crystal; symmetry; system; functional; result; experiment
Fe3Co2Al3; R3m, #160; under 12 GPa; GGA-PBEsol; "a-axis length 3.905 Å; lattice constant c 19.19 Å; density 7.204 g cm⁻³; mean distance to the closest neighbouring atom 2.369 Å; minimum first-shell distance around Al 2.359 Å; maximum distance from Al to its first-shell neighbors 2.765 Å"; -
MoCo5Pt6; Immm, #71; under 2 GPa; GGA-PBEsol; "a-axis length 3.755 Å; b lattice parameter 7.418 Å; lattice constant c 11.29 Å; density 16.48 g cm⁻³; mean distance to the closest neighbouring atom 2.621 Å; minimum first-shell distance around Mo 2.625 Å"; -
W3Se2Te4; P-6m2, #187; -; r2SCAN+rVV10; "a-axis length 3.457 Å; lattice constant c 21.57 Å; density 9.072 g cm⁻³; mean distance to the closest neighbouring atom 2.664 Å; minimum first-shell distance around Se 2.569 Å; maximum distance from Se to its first-shell neighbors 2.569 Å"; -
Sc3S2; R-3m, #166; -1.5% biaxial strain parallel to (10-10); r²SCAN; "a-axis length 3.612 Å; lattice constant c 25.97 Å; density 3.425 g cm⁻³; mean distance to the closest neighbouring atom 2.572 Å; minimum first-shell distance around Sc 2.567 Å; maximum distance from Sc to its first-shell neighbors 2.588 Å"; -
zeta-Ti4N3; -; -; r²SCAN; "a-axis length 2.996 Å; lattice constant c 28.95 Å; density 5.167 g cm⁻³; mean distance to the closest neighbouring atom 2.101 Å"; -
Ti5Se4; I4/m, #87; -; r²SCAN; "a-axis length 9.680 Å; lattice constant c 3.496 Å; density 5.629 g cm⁻³; mean distance to the closest neighbouring atom 2.600 Å; minimum first-shell distance around Se 2.589 Å; maximum distance from Se to its first-shell neighbors 2.686 Å"; -
hcp Ar; -; under 1 GPa; HSE06+D3; "a-axis length 3.650 Å; lattice constant c 5.958 Å; density 1.931 g cm⁻³; mean distance to the closest neighbouring atom 3.649 Å; minimum first-shell distance around Ar 3.649 Å; maximum distance from Ar to its first-shell neighbors 3.650 Å"; "Ar (fcc, Fm-3m) at ambient pressure: density 1.623 g/cm³ (low temperature); Ar (β (hcp, Mg type), P63/mmc) at ambient pressure: a = 3.76, c = 6.141 Å"
CS2; R-3c, #167; under 1 GPa; HSE06+D3; "a-axis length 11.83 Å; lattice constant c 15.07 Å; density 1.660 g cm⁻³; mean distance to the closest neighbouring atom 1.540 Å; average distance from the S site to its first coordination shell 1.540 Å"; CS2 (Cmce) at ambient pressure: density 1.554 g/cm³